Computed values

rhombohedral CdAg2GeCl6 in R3 by r2SCAN (remark: without LO-TO splitting) → highest phonon wavenumber at q = 0 (without LO–TO splitting) 253 cm⁻¹
TaNb3Mo4 in Pmmm by PET-OMat-S (machine-learned potential) (remark: without LO-TO splitting) → highest phonon wavenumber at q = 0 (without LO–TO splitting) 247 cm⁻¹
In2SnS in R-3m by PET-MAD-S 1.6 (machine-learned potential) (remark: without LO-TO splitting) → highest phonon wavenumber at q = 0 (without LO–TO splitting) 124 cm⁻¹
tetragonal Ru3MoGe2 in P4/mmm by HSE12s (remark: without LO-TO splitting) → highest phonon wavenumber at q = 0 (without LO–TO splitting) 281 cm⁻¹
hexagonal Ga2FeSi in P63/mmc, (0001) in-plane biaxial strain of -1.2% by PET-OMat-S (machine-learned potential) (remark: without LO-TO splitting) → highest phonon wavenumber at q = 0 (without LO–TO splitting) 388 cm⁻¹
tetragonal Ga3La2Ca in P4/mmm, under uniaxial strain of -1.2% in the [001] direction by HSE06 (remark: without LO-TO splitting) → highest phonon wavenumber at q = 0 (without LO–TO splitting) 182 cm⁻¹
rhombohedral NiLiTe2 in R-3m by PBEsol (remark: without LO-TO splitting) → highest phonon wavenumber at q = 0 (without LO–TO splitting) 284 cm⁻¹
trigonal RuNb2HfN4 in P3m1 by PET-OMat-S (machine-learned potential) (remark: without LO-TO splitting) → highest phonon wavenumber at q = 0 (without LO–TO splitting) 619 cm⁻¹
tetragonal Sn2VTa in I4mm, P = 1 GPa by r2SCAN (remark: without LO-TO splitting) → highest phonon wavenumber at q = 0 (without LO–TO splitting) 226 cm⁻¹
monoclinic WMgSe4 in P2/c by LDA (remark: without LO-TO splitting) → highest phonon wavenumber at q = 0 (without LO–TO splitting) 276 cm⁻¹
tetragonal ordered NaIn0.5Ga0.5Se2 in I-4 by PBEsol (remark: without LO-TO splitting) → highest phonon wavenumber at q = 0 (without LO–TO splitting) 248 cm⁻¹
Ag5InO4 in P2/m by SevenNet-l3i5 (machine-learned potential) (remark: doubtful: it relaxed to a cell whose proportions differ from the given one's by over 8%; without LO-TO splitting) → highest phonon wavenumber at q = 0 (without LO–TO splitting) 468 cm⁻¹
tetragonal PdLa2Mg2 in I4/mmm, (001) in-plane biaxial strain of +1.5% by HSEsol (remark: without LO-TO splitting) → highest phonon wavenumber at q = 0 (without LO–TO splitting) 217 cm⁻¹
monoclinic InTe in C2/m by HSE06+D3(BJ) (remark: without LO-TO splitting) → highest phonon wavenumber at q = 0 (without LO–TO splitting) 215 cm⁻¹
tetragonal ordered Cs0.5K0.5HI2 in I422, P = 2 GPa by LDA (remark: without LO-TO splitting) → highest phonon wavenumber at q = 0 (without LO–TO splitting) 1034 cm⁻¹
trigonal ordered BeCd0.5Zn0.5Te2 in P3m1 by HSE06 (remark: without LO-TO splitting) → highest phonon wavenumber at q = 0 (without LO–TO splitting) 487 cm⁻¹